Computed values

According to PBEsol, the calcium cadmium oxide Ca3CdO4 (P4/mmm) has a lattice constant a of 3.361 angstrom, a c-axis lattice parameter of 9.454 angstrom, a mass density of 4.612 g/cm³ and an average nearest-neighbour interatomic distance of 2.348 angstrom.
At the PBE level, the hafnium niobium aluminum carbide Hf3Nb3Al2C4 (P-3m1) (-1.5% axial strain in the [0001] direction) shows a lattice constant a of 3.225 angstrom, a c-axis lattice parameter of 19.09 angstrom, a mass density of 8.849 g/cm³, an average nearest-neighbour interatomic distance of 2.330 angstrom, a shortest Nb nearest-neighbour distance of 2.183 angstrom and a longest Nb–X distance (X = first-shell neighbor) of 2.272 angstrom.
According to PBEsol, the potassium silver ruthenium fluoride K2AgRuF6 (Fm-3m) has a lattice constant a of 8.617 angstrom, a mass density of 4.164 g/cm³ and an average nearest-neighbour interatomic distance of 2.238 angstrom.
According to PBE, the barium titanium oxide Ba3TiO5 (I4/mcm) has a lattice constant a of 7.398 angstrom, a c-axis lattice parameter of 11.97 angstrom, a mass density of 5.473 g/cm³ and an average nearest-neighbour interatomic distance of 2.240 angstrom.